Simulation summary

HSE06 run on a C dangling bond (backed by three Si) with added F near the interface of SiO2 on the polar faces of 4H-SiC (model 2), 0.9 Å into the 4H-SiC from interface 2, the C face, (000-1), of 4H-SiC against SiO2 (remark: one site in one model; the site was built around H, so may be tight; a lower structure may be missing; not checked against measurements) finished: F binding energy at fixed charge state q = 0 (free-atom reference, positive = bound) = 3.52 eV, binding energy relative to an isolated F atom (positive if bound) with the Fermi level at the 4H-SiC valence band maximum = 3.52 eV, binding energy relative to an isolated F atom with the Fermi level at midgap of 4H-SiC (positive = bound) = 3.52 eV, energy gain on capture of a neutral F atom from vacuum (Fermi level at the 4H-SiC conduction-band minimum, positive if exothermic) = 2.09 eV